Computed values

| formula | case | theory | remark | activation barrier from the adsorbed reactant [eV] |
|---|---|---|---|---|
| reaction Rh(acac)(CO)2* → Rh(CO)2* + acac* on Rh(111) precovered with 10.2 O per nm² | 1.57 nm² cell, acac: acetylacetonate | rev-vdW-DF2 | this method missed its lab check on clean surfaces' barriers; a lower path may have been missed | 0.73 |